We ran HSE06 ΔSCF on r²SCAN+rVV10 geometries on a surface Hf atom (bonded to 6 O, and to Cl of the adsorbate; 1.3 Å below the adsorbate-free surface's top heavy atom; one of 2 alike) beside reacted SiH3Cl (split into SiH3 (on O) and Cl (on Hf)) on bare (-111) surface of monoclinic HfO2 (adsorbate coverage of 0.76 per nm²) (remark: its lab check passed, but had no case like this; other products may be lower; less sure for a transition metal in a compound) and found that its Hf 4f7/2 BE shift from the substrate signal is 0.16 eV.